First-principles data

Compound; Case; Functional; Mean bond length from Mn to the ligand's carboxyl O [Å]; Mean bond length from Mn to water [Å]; Number of hydrogen bonds donated to the outer waters; Number of hydrogen bonds accepted from the outer waters
dication [Mn(C₂H₃O₂)(H₂O)₅]²⁺ in water; "octahedral, quintet, ligand bound by 1 carboxyl O; ligand, in any protonation state: acetate"; B3LYP-D4/C-PCM with 12 explicit outer waters; 1.904; 2.067; 9; 1